First-principles data

Calculations on Mg3MoP4 in Pmn21 with r²SCAN yield a theoretical VBM–CBM gap of 0.89 eV.